Computed values

DFT-HSE06 gives InMg₆Ba₂ (space group No. 12) a density of states N(E) averaged over approximately EF ± 0.4 eV of 0.507 states/eV per atom.
PET-OMAD-S (machine-learned potential) gives a neutral S-site vacancy (V_S) (site 2 of 2) in ZnCd₅S₂Te₄ (space group No. 6) (relative to the pure elements, supercell of 24 atoms) an E_f of 2.51 eV.
PET-OMAD-S (machine-learned potential) predicts that ordered RhAsTe₀.₂₅Se₀.₇₅ (space group No. 146) has a polycrystalline shear modulus in the Voigt-Reuss-Hill approximation of 72.72 GPa, a Hill-averaged Young's modulus of 185.0 GPa, a highest Gamma-point phonon wavenumber of the calculated cell of 279.2 cm-1, a mixing energy relative to RhAsTe and RhAsSe in the P213 structure of 17.83 meV atom⁻¹, a Hill-averaged Poisson ratio of 0.272 and a longitudinal sound speed in the polycrystalline material of 5.284 km s⁻¹.
HISS gives a (100) slab of ordered Ga₀.₆Al₀.₄P₀.₆Sb₀.₄ (space group No. 44) (thickness t = 6.1 Å) a computed bandgap of 1.06 eV.